Calculated properties

* Nb4TaW [P2/m]: RPA@r2SCAN (remark: doubtful: it includes the strain energy of another functional's geometry) energy of mixing from Nb2W and Nb2Ta in the I4/mmm structure 11.39 meV/atom